Formula	Space group	Case	Method	Remark	Result
Be	P63/mmc	sheared along [1-100] on (0001), cell otherwise free to relax	r²SCAN	-	shear-induced dilatation at 1.4% shear strain 0.0 %; shear-induced dilatation at 3.5% shear strain 0.1 %; shear-induced dilatation at 7% shear strain 0.2 %; shear-induced dilatation at 10.5% shear strain 0.3 %; shear-induced dilatation at 12.2% shear strain 0.4 %; shear-induced dilatation at 14% shear strain 0.5 %
SiGe oxide etching by H2F3⁻(aq) (cluster Si(OH)3-OGe(OH)3, Si-O bond broken)	-	plus 3 explicit H2O, etchant conc. 1 M, proceeding associatively	ωB97M-V/SMD//B3LYP-D4	this method missed its lab check; the change with temperature is unreliable	activation free energy at 80 °C (largest rise from the reactants or any earlier minimum) 50.9 kJ/mol; log10 of the Eyring rate constant per bond (s⁻¹) at 80 °C and 1 M etchant 5.3
non-crystalline HfO2 layer over a non-crystalline In2O3 underlayer	-	O atom (bonded to 1 H at 0.97 Å and 2 In at 2.10 to 2.22 Å; bonded to the added H; 3.0 Å into the amorphous In2O3 from the interface) at Al on In's site with added H (charge +1; 3.5 Å into the amorphous In2O3 from the interface) in a stack	r2SCAN ΔSCF on HSE06 geometries	atoms' shifts narrowly missed their lab check; one small model of the interface; includes a wider rearrangement of the stack	ΔEB(O 1s) relative to the same atom in the defect-free system 2.07 eV
Si-C cleavage by HF(aq) in Si(OH)3-CH2SiH3 (cluster model for SiC or SiCO)	-	1 M etchant, +6 explicit H2O, dissociative route	r2SCAN-D4/SMD//B3LYP-D4	this method missed its lab check; no saddle was found, so a constrained structure stands in for it	ΔG(separated reactants → TS3, 25 °C) for Si–F formation coupled with 2 H transfers 132.6 kJ/mol
α-cristobalite SiO2(101) with 4.9 single silanols per nm²	-	etch step (*O)2SiF2 + HCl(g) + NH3(g) → (*O)SiClF2 + *OH + NH3(g) (HCl breaking the Si-O back bond, with NH3 as the proton's relay; once the site has reacted with 1 HF), 1.63 nm² cell	HSE06-D3(BJ)//r2SCAN+rVV10 with a CCSD(T) cluster correction	r2SCAN+rVV10 missed its lab check on barriers; a higher saddle may lie on the way; the saddle covers only a later part of the step	E(TS) − E(separated reactants) -0.21 eV
NbSi2	P6222	vacancy-mediated Mn diffusion, Nb-site species + V_Nb pair, chemical-potential range cut off by elemental precipitation or spontaneous vacancies, stability against other compounds not imposed	RPBE on r2SCAN geometries	the same calculation in r2SCAN missed its lab check; an upper bound; a lower path may be missing; diffusion in real samples may be far faster	Ea for diffusion, equilibrium cv, Nb-rich 7.94 eV; Ea for diffusion, equilibrium cv, Si-rich 6.36 eV
amorphous HfO2 surface at a coverage of 6.7 OH per nm²	-	Si atom (in SiH2; bonded to 2 H, and to 2 O of the surface) of reacted SiH2 (turned into H3OSi (with OH from the slab, on O)), coverage = 0.84/nm2	PBEsol ΔSCF on r2SCAN+rVV10 geometries	its lab check passed, but had no case like this; one small patch, and a learned potential made the glass; other products may be lower; less sure, as electrons probably drifted into a level that the hole pulls down	Si 2p3/2 core-level binding energy (CLBE, from the surface's pre-adsorption vacuum level, aligned to one measured peak) 105.84 eV
isolated P adatom on single-layer MoTe2	-	-	rev-vdW-DF2	not checked against measurements	adsorption energy relative to the free atom (negative = bound) -0.817 eV
H-terminated Si(100)-(2×1) (one H per dimer atom)	-	band of the antisymmetric Ir-O stretch of O bonded to C and Ir (mixed with the C-C stretch of CH3 bonded to C; one mode per cell) at the reacting site after the step Si-H* + Ir(acac)3 → Si-Ir(acac)2* + Hacac, cell area 1.2 nm²	GGA-PBEsol	not checked against measurements; the product may have lower forms	IR intensity per cell with the field normal to the surface 0.1 km/mol
amorphous In-Ga-Zn oxide (In:Ga:Zn = 2:1:1)	-	O atom (bonded to 2 In, 1 Ga and 1 Zn; 3.03 Å from the defect) at an O vacancy holding one H (charge -1; as H on metal; the missing O was bonded to 1 In, 1 Ga and 1 Zn; nearest metals Ga at 1.5 Å, In at 1.8 Å, Zn at 2.1 Å, In at 3.6 Å and In at 3.6 Å)	r²SCAN	not checked against measurements; a learned potential made the glass; it may ionize in a larger cell; metals trap two of the electrons, and in HSE06 such forms are almost never as stable as charge +1; without the cell's charged background, about 0.2 eV higher per unit of positive charge; with the core hole its sign may differ	initial-state oxygen 1s core-electron binding energy minus its mean value in the film without defects 0.01 eV; initial-state O 1s core-level binding energy shift relative to the same atom in the defect-free structure -0.19 eV
gaseous SnH2I2	-	name: dihydridodiiodotin	binary-encounter-Bethe (BEB) theory on G0W0 levels//ωB97X-D3(BJ)	this method missed its lab check	peak total electron-impact ionisation cross-section 16.1 Å²
SiGe:V (F-43m, N_V = 7.3×10²⁰ cm⁻³, 3.12% of Si sites)	-	ordered alloy supercell, periodic charge-neutral doping, pristine r2SCAN lattice constants, SOC not included	TASK on r2SCAN geometries	the same calculation in HSE06 missed its lab check	theoretical Eg(charged) − Eg(neutral) for the undoped host with as many holes in jellium 0.018 eV; hole optical effective mass (undoped host, same hole concentration, jellium background) 0.294 mₑ; unscreened intraband plasma energy ħω_p of the undoped host cell charged with an equal number of holes in jellium 1.85 eV
wurtzite AlN	-	Ir at the Al position (Ir_Al), spin magnetic moments of 3 and 2 μB in charge states -1 and -2, respectively	HSE	-	total mass-weighted distortion ΔQ (-1/-2) 5.06 amu^½ Å; largest atomic displacement between the -1 and -2 charge states 0.34 Å
B3 (zinc blende) AlN substitutionally doped with 2.08 cation% Ca and 2.08 anion% O	-	no applied stress, one SQS realization with cell contents Al47CaN47O	HSE06 on r2SCAN+rVV10 geometries	not checked against measurements	relative energy with respect to the wurtzite phase 57.9 meV per formula unit
amorphous In-Ga-Zn oxide (In:Ga:Zn = 2:1:3)	-	O atom (neighbours In at 2.03 Å (which has 6 O), In at 2.08 Å (5 O), In at 2.08 Å (6 O)), defect-free, quenched sample 4, 1 eV broadening, energy scale calibrated to ZnO's measured peak	r2SCAN with half a core hole	such values missed their lab check; a learned potential made the glass	oxygen K-edge XAS onset (0.25 Mb cross-section threshold) 531.42 eV; E_centroid (O K-edge XAS, 528–548 eV) 538.60 eV; oxygen K-edge absorption peak energy (1st of 2 peaks) 533.2 eV; O K-edge absorption peak energy (2nd of 2 peaks) 540.6 eV
V_O near the orthorhombic HfO2(100)/amorphous SiO2 interface	-	4.5 Å into the orthorhombic HfO2 from interface 1, at a site bonded to 3 Hf, Fermi level at the VBM of orthorhombic HfO2, against O2 molecules	HISS	one site in one model; not checked against measurements	formation energy, charge state +1 2.11 eV; formation energy, charge state 0 6.99 eV; formation energy, charge state -1 13.26 eV; formation energy, charge state -2 19.23 eV